cubic Ca2CuPd (No. 225) was studied in LDA, where its density of states N(E) averaged over approximately EF ± 0.2 eV equals 0.480 states/eV per atom and its Fermi velocity averaged over the Fermi surface equals 6.510 10⁵ m/s.